ordered Hf₀.₅Zr₀.₅TaSi (Fmm2)
functional: r2SCAN+SOC
ΔHf: -0.71 eV/atom

ruthenium monoboride (RuB) (P6̄m2), +1.2% biaxial strain in the (11-20) plane
functional: rev-vdW-DF2
mean atomic volume: 10.4 Å³ per atom